DFT-r2SCAN gives Sc2InC (P63/mmc) an energy of formation of -0.68 eV/atom. r2SCAN+U gives triclinic Sr16V12O39 (P1) a bulk modulus of 147 GPa. r2SCAN+U predicts that tetragonal YMg30CoO32 (P4/mmm) has a field gradient Vzz (Y) of 1.46 ×10²¹ V/m², a field gradient's asymmetry (Y) of 0.00, a field gradient Vzz (Co) of -0.146 ×10²¹ V/m², a field gradient's asymmetry (Co) of 0.00, a quadrupole coupling size (Co) of 1.49 MHz and a highest NQR line (Co) of 0.319 MHz. r2SCAN+rVV10 gives rhombohedral K4CaCl6 (R-3c) an energy above hull of 7 meV/atom, a cohesive energy of 3.69 eV/atom and a density of 2.15 g/cm³. DFT-r2SCAN predicts that tetragonal Ni5Zn2Sn (I4/mmm) has a states at Fermi level with spin-orbit coupling of 0.47 per eV per atom. DFT-r2SCAN predicts that monoclinic BiIr4S8 (C2/m) has an interband ε2 (3 eV) of 18 and an interband ε2 (5 eV) of 9.5. DFT-r2SCAN gives AlB2-type holmium diboride an elastic constant (C11) of 387 GPa, an elastic constant (C12) of 50.3 GPa, an elastic constant (C13) of 81.9 GPa, an elastic constant (C33) of 368 GPa and an elastic constant (C44) of 174 GPa. r2SCAN+U predicts that monoclinic FeIF3 (P21/c) has a field gradient Vzz (Fe) of -1.24 ×10²¹ V/m², a field gradient's asymmetry (Fe) of 0.77, a field gradient Vzz (I) of 134 ×10²¹ V/m², a field gradient's asymmetry (I) of 0.30, a quadrupole coupling size (I) of 2227 MHz and a highest NQR line (I) of 656 MHz. r2SCAN+U predicts that Ba3Fe2PtO9 (P-3m1) has a net moment of 0.00 μB/atom. r2SCAN+rVV10 predicts that orthorhombic BaLaCuTeSeS (Pnma) has a band centre from the valence band top (filled shells, Cu 3d) of -1.81 eV, an electrons per atom (filled shells, Te 5s) of 1.7, a band centre from the valence band top (filled shells, Te 5s) of -10.42 eV, an electrons per atom (filled shells, Te 5p) of 4.9, a band centre from the valence band top (filled shells, Te 5p) of -2.08 eV and an electrons per atom (filled shells, Se 4p) of 4.9. r2SCAN+rVV10 predicts that C12H13CdNO6S2 (P21) has a bulk over shear modulus of 2.52, a longitudinal sound speed of 3.36 km/s, a transverse sound speed of 1.71 km/s, a mean sound speed of 1.92 km/s, a Debye temperature of 262 K and a minimum lattice thermal conductivity of 0.80 W/(m K). DFT-r2SCAN gives Rb2PuO4 (I4/mmm) an energy above hull of 0.0 meV/atom, a cohesive energy of 4.76 eV/atom, a density of 6.13 g/cm³ and a formation energy with spin-orbit coupling of -2.517 eV/atom. DFT-r2SCAN predicts that orthorhombic CaPtInSn (Cmc21) has a states at Fermi level with spin-orbit coupling of 0.30 per eV per atom. r2SCAN+U predicts that Co2O3 (Pbcn) has a bulk modulus of 280 GPa. DFT-r2SCAN gives IrGa2Al6 (P-62m) a mean Bader basin volume (Ir) of 36.8 Å³, a mean Bader basin volume (Ga) of 26.2 Å³ and a mean Bader basin volume (Al) of 9.8 Å³. DFT-r2SCAN gives triclinic Gd2W2O9 (P-1) a Curie Weiss temperature of -0.69 K. DFT-r2SCAN gives orthorhombic CaPbMgO4 (Imma) a hole mass (along c) of 1.8 m_e, a hole mass (along b) of 3.4 m_e and a hole mass (along a) of 4.9 m_e. DFT-r2SCAN predicts that tetragonal Ca4BiAsO (I4mm) has a bulk over shear modulus of 1.37, a longitudinal sound speed of 4.80 km/s, a transverse sound speed of 2.92 km/s, a mean sound speed of 3.22 km/s, a Debye temperature of 329 K and a minimum lattice thermal conductivity of 0.69 W/(m K). DFT-r2SCAN gives orthorhombic Co3Rh3Pt2 (Pmmm) a states at Fermi level with spin-orbit coupling of 0.91 per eV per atom and a cohesive energy with spin-orbit coupling of 5.04 eV/atom. DFT-r2SCAN gives cubic NbMnRuAl (F-43m) a reflectance (450 nm) of 46 %, a reflectance (550 nm) of 53 %, a reflectance (633 nm) of 51 % and a reflectance (650 nm) of 51 %. DFT-r2SCAN predicts that monoclinic Na2Lu3(TeO3)4I3 (P2/c) has a calculated least direct gap with spin-orbit coupling of 2.56 eV. DFT-r2SCAN gives orthorhombic Pd6Ag5Zn (Cmmm) a reflectance (450 nm) of 51 %, a reflectance (550 nm) of 57 %, a reflectance (633 nm) of 58 % and a reflectance (650 nm) of 57 %. DFT-r2SCAN gives tetragonal CaSc4Cu5 (P4/mmm) a resistivity times mean free path along worst axis of 22.0 ×10⁻¹⁶ Ω m². DFT-HSE06 gives orthorhombic Ca2LaCu2GaO7 (Ima2) a sizes of the largest moments within atomic spheres (Cu) of 0.69 μB. DFT-r2SCAN gives orthorhombic Pb2CuPuS5 (Cmc21) an energy of formation of -0.91 eV/atom. DFT-r2SCAN predicts that orthorhombic CaLaRhPt (Amm2) (remark: metallic, and in good metals electrons carry most of the heat) has a bulk over shear modulus of 2.84, a longitudinal sound speed of 3.62 km/s, a transverse sound speed of 1.77 km/s, a mean sound speed of 1.99 km/s, a Debye temperature of 207 K and a minimum lattice thermal conductivity of 0.49 W/(m K). DFT-r2SCAN predicts that triclinic SrLa2P2N6 (P-1) has a mean Bader basin volume (Sr) of 16.5 Å³, a mean Bader basin volume (La) of 19.8 Å³, a mean Bader basin volume (P) of 5.6 Å³ and a mean Bader basin volume (N) of 17.1 Å³. DFT-r2SCAN predicts that monoclinic Fe2PdPt8 (C2/m) has a mean Bader charge (Fe) of 0.99 e, a mean Bader charge (Pd) of 0.13 e and a mean Bader charge (Pt) of -0.26 e. DFT-r2SCAN predicts that orthorhombic ZrAs2 (zirconium diarsenide) (Pnma) has a mean interband ε2 from 800 to 2500 nm of 28. r2SCAN+U predicts that MgTi2Si4O12 (P1) has a bulk modulus of 129 GPa. DFT-r2SCAN gives hexagonal CaPd6Si4 (P-6m2) a volume of 15.3 Å³/atom. DFT-r2SCAN predicts that tetragonal ScZr2Zn (I4/mmm) has a mean Bader basin volume (Sc) of 12.7 Å³, a mean Bader basin volume (Zr) of 24.1 Å³ and a mean Bader basin volume (Zn) of 23.1 Å³.